First-principles data

formula, symmetry, method, D(E) averaged from about 0.4 eV below to about 0.4 eV above E_F [states/eV per atom], spin polarisation of the electronic states near the Fermi level [%], largest local spin magnetic moment μ_spin [Bohr magnetons]
Al6Co3Ni2Rh, "Fmmm, #69", DFT-r2SCAN, 0.272, 19.02, 1.116